DFT results

r2SCAN+rVV10 run on clean Si(001)-2×1, band of the bend of SiH bonded to three Si (2 modes per cell) at the reacting site after the step SiH3Cl(g) → SiH2Cl* + H* (at the two atoms of one dimer (bare Si and bare Si)), 2.4 nm² cell (remark: the product may have lower forms) finished: harmonic wavenumber (intensity-weighted mean) = 616 cm-1, harmonic wavenumber with D in place of H = 462 cm-1
r2SCAN+rVV10 run on amorphous SiO2 surface with 4.1 OH groups per nm², band of the bend of OH bonded to Si (mixed with the Si-O stretch of OH bonded to Si; motion of the slab's own bonds; the higher in wavenumber of 2 such; one mode per cell) at the reacting site before the step O-H* + Si(nPr)Cl3 → O-Si(nPr)Cl2* + HCl, cell area 1.5 nm² (remark: such values missed their lab check in r2SCAN+rVV10; one small patch, and a learned potential made the glass; less sure, as it couples to atoms that were held) finished: harmonic wavenumber = 868 cm-1